Computed values

According to vdW-DF3-opt1, CoPdCu4Zn6 (I4/mmm) has a density of states within about 0.4 eV of the Fermi energy of 0.369 states/eV per atom.